Calculated properties

We ran rev-vdW-DF2 on CH2CO* dissociation into CH2* and CO* on Rh(100) (remark: not checked against measurements) and found that its ΔrE for separately adsorbed species is -0.41 eV.
When a Zn atom (with a share of the trapped electrons; neighbours O at 1.93, 2.13 and 2.21 Å; nearest metal Ga at 2.39 Å; 1.84 Å from the defect) at an O vacancy (charge 0; the missing O was bonded to 2 Ga and 1 Zn; nearest metals Ga at 1.4 Å, Zn at 1.8 Å, Ga at 2.0 Å, Zn at 3.1 Å and Zn at 3.2 Å) in amorphous Ga-Zn-O with Ga:Zn = 1:1 is calculated with r2SCAN ΔSCF (remark: not checked against measurements; a learned potential made the glass), the ΔEB(Zn 2p) with respect to the pristine-film Zn average is 0.06 eV.
When wurtzite ZnO with Na on 16.7% of the cation sites and Y on 16.7% of the cation sites (stress-free, one quasi-random Zn32Na8Y8O48 cell) is calculated with DFT-PBEsol (remark: not checked against measurements), the ε⊥(0) relative to c at fixed strain is 13.09 and the ε33^S (static) is 15.40.
When few-layer MoS2 (N = 4, stacking order AbA BcB AbA BcB) (stacking sequence read from the bottom up, capital letters denote anions) is calculated with rev-vdW-DF2 (remark: not checked against measurements; this method probably binds layers somewhat too strongly), the Eb per interface is 22.65 meV/Å².
We ran ωB97M-V//ωB97X-D3(BJ) on the vapour-phase ligand metathesis SiH(N(CH3)2)3 + SiH2Cl2 → SiHCl(N(CH3)2)2 + SiH2ClN(CH3)2 (remark: not checked against measurements) and found that its reaction enthalpy ΔHr (298 K) is -20.7 kJ/mol, its reaction Gibbs energy ΔrG at 100 °C and 1 bar is -27.8 kJ/mol, its reaction Gibbs energy ΔrG at 200 °C and 1 bar is -29.5 kJ/mol, its reaction Gibbs energy ΔrG at 300 °C and 1 bar is -31.1 kJ/mol and its reaction Gibbs energy ΔrG at 400 °C and 1 bar is -32.7 kJ/mol.
When In-N bond breaking by HF2⁻(aq) in InN modeled as an InCl2(H2O)-NHIn(OH)2(H2O) cluster (3 additional explicit H₂O, etchant at 1 mol L⁻¹, path starting with binding of the new group at the metal center) is calculated with ωB97M-V/SMD//B3LYP-D4 (remark: this method missed its lab check; the change with temperature is unreliable; the metal has fewer neighbors than in many solids, so may react far more easily than its film; the metal may hold too few waters; ωB97M-V's barriers on metals are below measured ones; forms with a further bridge, which can be much lower, were left out), the maximum Gibbs energy rise from the reactants or any on- or off-path minimum to a later transition state at 80 °C is 70.7 kJ/mol and the log10(k_Eyring/s⁻¹) per bond at 80 °C with 1 mol/L etchant is 2.4.
We ran DFT-r2SCAN on the recoil ejection of S from the surface of rearranged form of bare monoclinic HfO2(001), then modified (O replaced by S: 11.4 per nm²) (kick along the outward normal to the S atom, which has 6 S-Hf bonds to the surface and lies 1.84 Å below the highest atom, 1.06 nm² cell at 0 K) (remark: not checked against measurements) and found that its energy to remove a neutral S atom to infinity without relaxation is 6.62 eV.
When H trapped at a vacancy of Hf in HfB2 in P6/mmm (H next to 1 B) is calculated with DFT-r2SCAN, the H Bader charge is -0.42 e and the hydrogen atomic volume V from Bader partitioning is 4.5 Å^3.
We ran transition-state theory with Eckart tunneling on r2SCAN-D4//ωB97X-D3(BJ) on the gas-phase abstraction pathway from Ti(CH3)Cl3 + SiCl3 to Ti(CH3)Cl2 + SiCl4 (remark: not checked against measurements) and found that its log10 k at 100 °C (high-pressure limit, k in cm³ molecule⁻¹ s⁻¹) is -16.7, its log10 k at 200 °C (high-pressure limit, k in cm³ molecule⁻¹ s⁻¹) is -16.5, its log10 k at 300 °C (high-pressure limit, k in cm³ molecule⁻¹ s⁻¹) is -16.4 and its log10 k at 400 °C (high-pressure limit, k in cm³ molecule⁻¹ s⁻¹) is -16.2.
We ran LAK on r2SCAN geometries on a Ga atom (neighbours O at 1.85, 1.86, 1.90 and 1.92 Å; nearest metal Ga at 2.87 Å; 1.82 Å from the defect) at an O vacancy (charge +2; the missing O was bonded to 2 Ga and 1 Zn; nearest metals Ga at 1.8 Å, Zn at 2.3 Å, Ga at 2.4 Å, Ga at 3.1 Å and Ga at 3.1 Å) in amorphous Ga-Zn-O with Ga:Zn = 2:1 (remark: such values missed their lab check; a learned potential made the glass) and found that its C_Q(⁷¹Ga) is 33.6 MHz and its ηQ is 0.13.
We ran DFT-r2SCAN on the F–vacancy complex (FN–VGa) in α-gallium nitride (global-minimum configuration found for each charge state) (remark: not checked against measurements) and found that its lowest diagonal component of the elastic dipole tensor in its principal axes, for charge state -1 and a Fermi level at the valence band edge (positive if it swells the crystal) is 4.3 eV, its elastic dipole tensor, middle principal component, q = -1, EF at VBM, positive if the defect expands the lattice is 4.5 eV and its largest principal value of the elastic dipole tensor in charge state -1 with the Fermi level at the VBM (positive for lattice expansion) is 6.2 eV.
When chlorine-doped Zn2SnO4 (P4122) with Cl substituting on 1.56% of O sites (7.7×10²⁰ cm⁻³) (periodic array of neutral dopants, site beside 3 Zn and 1 Sn, at the undoped r2SCAN lattice, no spin-orbit coupling) is calculated with DFT-r2SCAN (remark: not checked against measurements), the EF − E_CBM is 0.961 eV.